{"compound": "fourth transition state in the aqueous cleavage of the Si-H bond of Si(SiH3)(NH2)(OH)-H (a cluster model of silicon with nitrogen) by F⁻", "system": "3 further explicit waters, etchant at 1 mol/L, associative path; at this point: Si-H breaks", "method": "B3LYP-D4/C-PCM", "Si-H distance (bond to the leaving group) [Å]": 2.239, "magnitude of the imaginary frequency [cm-1]": 345}
{"compound": "the gas-phase oxidative addition Rh(Me-amd)(CO)2 + SiH4 → RhH(Me-amd)(SiH3)(CO)2", "system": "Me-amd: N,N'-dimethylacetamidinate", "method": "ωB97X-D3(BJ)", "Si-H distance (broken bond, in the product) [Å]": 2.56, "Si-H Mayer bond order (broken bond, in the product)": 0.07, "Rh-Si distance (new bond in the product) [Å]": 2.33, "Rh-Si Mayer bond order (new bond in the product)": 0.83, "Rh-H distance (new bond in the product) [Å]": 1.56, "Rh-H Mayer bond order (new bond in the product)": 0.83}
{"compound": "gaseous SiH2I⁺", "system": "singlet, cation of: iodosilyl radical", "method": "ωB97X-D3(BJ)", "Si-H distance (center to ligand) [Å]": 1.468, "Si-I distance [Å]": 2.289, "H-Si-H angle [degrees]": 120, "H-Si-I angle [degrees]": 120}
{"compound": "gaseous SiH2(NHMe2)⁺", "system": "doublet, cation of: (dimethylamine)dihydridosilicon", "method": "ωB97X-D3(BJ)", "Si-H distance (center to ligand) [Å]": 1.481, "Si-N distance [Å]": 1.878, "H-Si-H angle [degrees]": 116, "smallest H-Si-N angle [degrees]": 102, "largest H-Si-N angle [degrees]": 104}
{"compound": "gaseous SiHCl2⁻", "system": "singlet, anion of: dichlorosilyl radical", "method": "ωB97X-D3(BJ)", "Si-H distance [Å]": 1.529, "Si-Cl distance (center to ligand) [Å]": 2.212, "Cl-Si-Cl angle [degrees]": 99, "Cl-Si-H angle [degrees]": 93}
{"compound": "transition state for the gas-phase abstraction reaction SiHCl₃ + NH₂ → SiCl₃ + NH₃", "system": "reaction path with spin multiplicity 2", "method": "ωB97X-D3(BJ)", "Si-H distance (breaking bond) [Å]": 1.58, "Si-H Mayer bond order (breaking bond)": 0.74, "N-H distance (forming bond) [Å]": 1.47, "N-H Mayer bond order (forming bond)": 0.29}
{"compound": "second intermediate in the aqueous oxidation of the Si-H bond of SiH2F-H by H2O2", "system": "3 further explicit waters, etchant at 1 mol/L, multistep oxidation; at this point: adduct", "method": "B3LYP-D4/C-PCM", "Si-H distance (bond to the leaving group) [Å]": 1.489, "Si-O distance (new bond) [Å]": 1.945, "angle between the new bond and the bond to the leaving group [degrees]": 81}
{"compound": "the gas-phase protolysis SiH3N(CH3)2 + HI → SiH2IN(CH3)2 + H2", "method": "ωB97X-D3(BJ)", "Si-H distance (reacting bond in the first reactant) [Å]": 1.49, "Si-H Mayer bond order (reacting bond in the first reactant)": 0.95, "Hirshfeld charge on the Si in the first reactant [e]": 0.34, "H-I distance (reacting bond in the second reactant) [Å]": 1.61, "H-I Mayer bond order (reacting bond in the second reactant)": 0.99}
{"compound": "gaseous SiHFClI", "system": "name: chlorofluoroiodosilane", "method": "ωB97X-D3(BJ)", "Si-H distance [Å]": 1.466, "Si-F distance [Å]": 1.589, "Si-Cl distance [Å]": 2.026, "Si-I distance [Å]": 2.391, "Cl-Si-F angle [degrees]": 108, "Cl-Si-H angle [degrees]": 110}
{"compound": "gaseous SiH2(C2H4)", "method": "PBE0-D3(BJ)", "Si-H distance (centre to ligand) [Å]": 1.477, "Si-C distance (centre to ligand) [Å]": 1.847, "intrinsic atomic orbital charge on the central Si [e]": 0.69, "Bader charge on the central Si [e]": 2.58}
{"compound": "the gas-phase ligand exchange SiH2Cl2 + AlI3 → SiHCl2I + AlHI2", "method": "ωB97X-D3(BJ)", "Si-H distance (reacting bond in the first reactant) [Å]": 1.47, "Si-H Mayer bond order (reacting bond in the first reactant)": 0.94, "Hirshfeld charge on the Si in the first reactant [e]": 0.35, "Al-I distance (reacting bond in the second reactant) [Å]": 2.43, "Al-I Mayer bond order (reacting bond in the second reactant)": 1.29, "Hirshfeld charge on the Al in the second reactant [e]": 0.35}
{"compound": "the gas-phase oxidative addition Ru(CO)3 + SiH4 → RuH(SiH3)(CO)3", "method": "ωB97X-D3(BJ)", "Si-H distance (broken bond, in the product) [Å]": 2.66, "Si-H Mayer bond order (broken bond, in the product)": 0.03, "Ru-Si distance (new bond in the product) [Å]": 2.33, "Ru-Si Mayer bond order (new bond in the product)": 0.98, "Ru-H distance (new bond in the product) [Å]": 1.65, "Ru-H Mayer bond order (new bond in the product)": 0.80}